{"formula": "gaseous PHCl2⁺", "case": "doublet, cation of: dichlorophosphine", "xc": "ωB97X-D3(BJ)", "P Hirshfeld charge [e]": 0.50, "H Hirshfeld charge [e]": 0.11, "Hirshfeld charge on each Cl atom [e]": 0.20, "Hirshfeld ρs(P)": 0.60, "Hirshfeld ρs(H)": 0.07, "Hirshfeld spin on each Cl": 0.17}